Computed values

[HSE06] Sc4Cu3Ag3 (space group Amm2, no. 38): theoretical band-gap energy = 0.0 eV